Calculations on gaseous Ga(OMe)3 (name: trimethoxogallium) with ωB97M-V without VV10//ωB97X-D3(BJ) yield a μ of 0.01 D.